First-principles data

| formula | symmetry | functional | remark | result |
|---|---|---|---|---|
| rhombohedral CaAlSbS | R3m, #160 | PET-OMat-S (machine-learned potential) | without LO-TO splitting | highest zone-center phonon frequency 368 cm⁻¹ |
| orthorhombic magnesium mercury zinc telluride MgHgZnTe3 | Imm2, #44 | r2SCAN meta-GGA | - | calculated band gap 1.11 eV |